DFT results

With PBE0-D3(BJ)//ωB97X-D3(BJ), we obtain for the gas-phase electron-impact dissociative ionization YH₂ + e⁻ → H⁺ + YH + 2e⁻ (remark: not checked against measurements) a thermodynamic threshold (T = 0 K) of 16.35 eV.
Calculations on the gas-phase dissociative ionization e⁻ + Ru(allyl)Br(CO)2 → RuBr(CO)2⁺ + allyl + 2 e⁻ with B2GP-PLYP-D3(BJ)//ωB97X-D3(BJ) (remark: not checked against measurements) yield a thermodynamic threshold (T = 0 K) of 11.26 eV.
With CCSD(T)//ωB97X-D3(BJ), we obtain for the gas-phase dissociative electron attachment e⁻ + Se(iPr)Cl → SeCl + iPr⁻ (remark: not checked against measurements) a thermodynamic threshold (T = 0 K) of 2.82 eV.
Calculations on the gas-phase dissociative electron attachment e⁻ + Ta(NtBu)H → TaH⁻ + NtBu with B2GP-PLYP-D3(BJ)//ωB97X-D3(BJ) (remark: not checked against measurements; a ground state's spin is unsure; lacks the spin-orbit correction) yield a thermodynamic threshold (T = 0 K) of 5.73 eV.
Calculations on the gas-phase dissociative electron attachment e⁻ + TaF4(NHtBu) → TaF4 + NHtBu⁻ with B2GP-PLYP-D3(BJ)//ωB97X-D3(BJ) (remark: not checked against measurements) yield a thermodynamic threshold (T = 0 K) of 3.46 eV.
With CCSD(T)//ωB97X-D3(BJ), we obtain for electron-impact ion-pair formation from gas-phase GaCl(NH₂) giving Ga(NH₂)⁺ and Cl⁻ (remark: not checked against measurements) a thermodynamic threshold (T = 0 K) of 7.45 eV.
With ωB97M-V//ωB97X-D3(BJ), we obtain for the gas-phase dissociative electron attachment e⁻ + MgH(NHMe) → Mg(NHMe) + H⁻ (remark: not checked against measurements) a thermodynamic threshold (T = 0 K) of 2.33 eV.
With r2SCAN-D4//ωB97X-D3(BJ), we obtain for dissociative electron capture by gaseous WHF₅ to give WHF₄⁻ and atomic fluorine (remark: not checked against measurements) a thermodynamic threshold (T = 0 K) of 2.60 eV.
With PBE0-D3(BJ)//ωB97X-D3(BJ), we obtain for the gas-phase dissociative ionization e⁻ + Rh(Me-amd) → Rh⁺ + Me-amd + 2 e⁻ (Me-amd: N,N'-dimethylacetamidinato) (remark: not checked against measurements; a ground state's spin is unsure; an atom's spin-orbit lowering may be too small) a thermodynamic threshold (T = 0 K) of 10.27 eV.
Calculations on the N₂⁺ + Rh⁻ ion-pair channel in gas-phase electron–Rh(N₂) collisions with B2GP-PLYP-D3(BJ)//ωB97X-D3(BJ) (remark: not checked against measurements; an atom's spin-orbit lowering may be too small) yield a thermodynamic threshold (T = 0 K) of 15.58 eV.
Calculations on the gas-phase dissociative ionization e⁻ + SiMe3Et → SiMe2Et⁺ + CH3 + 2 e⁻ with B2GP-PLYP-D3(BJ)//ωB97X-D3(BJ) (remark: not checked against measurements) yield a thermodynamic threshold (T = 0 K) of 9.93 eV.
With r2SCAN-D4//ωB97X-D3(BJ), we obtain for the gas-phase dissociative ionization e⁻ + CrCp → Cr⁺ + Cp + 2 e⁻ (remark: not checked against measurements) a thermodynamic threshold (T = 0 K) of 9.59 eV.
With r2SCAN-D4//ωB97X-D3(BJ), we obtain for the gas-phase dissociative electron attachment e⁻ + Si(OMe)3(OtBu) → Si(OMe)2(OtBu)⁻ + OCH3 (remark: not checked against measurements) a thermodynamic threshold (T = 0 K) of 3.77 eV.
With B2GP-PLYP-D3(BJ)//ωB97X-D3(BJ), we obtain for the gas-phase dissociative electron attachment e⁻ + ScH(vinyl)2 → ScH(vinyl) + C2H3⁻ (remark: not checked against measurements) a thermodynamic threshold (T = 0 K) of 3.01 eV.
Calculations on the gas-phase dissociative electron attachment e⁻ + MoHF → MoH⁻ + F with B2GP-PLYP-D3(BJ)//ωB97X-D3(BJ) (remark: not checked against measurements; a ground state's spin is unsure; spin-contaminated) yield a thermodynamic threshold (T = 0 K) of 4.63 eV.
Calculations on H⁻ formation from gaseous CH₂(SiCl₃)₂ by electron-induced ion-pair dissociation, leaving a rearranged SiCl₃CHSiCl₃⁺ fragment (parent molecule: bis(trichlorosilyl)methane) with B2GP-PLYP-D3(BJ)//ωB97X-D3(BJ) (remark: not checked against measurements) yield a thermodynamic threshold (T = 0 K) of 12.42 eV.
With ωB97M-V//ωB97X-D3(BJ), we obtain for the gas-phase dissociative electron attachment e⁻ + Ti(C5Me5)(OMe) → Ti(OMe) + C5Me5⁻ (remark: not checked against measurements; a ground state's spin is unsure) a thermodynamic threshold (T = 0 K) of 3.06 eV.
Calculations on the gas-phase dissociative ionization e⁻ + MnH2 → MnH⁺ + H + 2 e⁻ with ωB97M-V//ωB97X-D3(BJ) (remark: not checked against measurements) yield a thermodynamic threshold (T = 0 K) of 10.04 eV.
Calculations on the gas-phase dissociative electron attachment e⁻ + PPhCl2 → PPhCl + Cl⁻ with ωB97M-V//ωB97X-D3(BJ) (remark: not checked against measurements) yield a thermodynamic threshold (T = 0 K) of -0.25 eV.
Calculations on the gas-phase dissociative ionization e⁻ + phenol → Ph⁺ + OH + 2 e⁻ with CCSD(T)//ωB97X-D3(BJ) yield a thermodynamic threshold (T = 0 K) of 12.96 eV.
With r2SCAN-D4//ωB97X-D3(BJ), we obtain for the gas-phase ion-pair formation e⁻ + W(O)H2 → W(O)H⁺ + H⁻ + e⁻ (remark: not checked against measurements) a thermodynamic threshold (T = 0 K) of 10.53 eV.
Calculations on the gas-phase dissociative ionization e⁻ + AsH(tBu) → As(tBu) + H⁺ + 2 e⁻ with PBE0-D3(BJ)//ωB97X-D3(BJ) (remark: not checked against measurements) yield a thermodynamic threshold (T = 0 K) of 16.49 eV.
Calculations on the gas-phase dissociative ionization e⁻ + GeH2Ph → GeHPh + H⁺ + 2 e⁻ with B2GP-PLYP-D3(BJ)//ωB97X-D3(BJ) (remark: not checked against measurements) yield a thermodynamic threshold (T = 0 K) of 15.78 eV.
With B2GP-PLYP-D3(BJ)//ωB97X-D3(BJ), we obtain for the gas-phase dissociative electron attachment e⁻ + WOI → WO⁻ + I (remark: not checked against measurements; includes a large, rough spin-orbit shift) a thermodynamic threshold (T = 0 K) of 2.34 eV.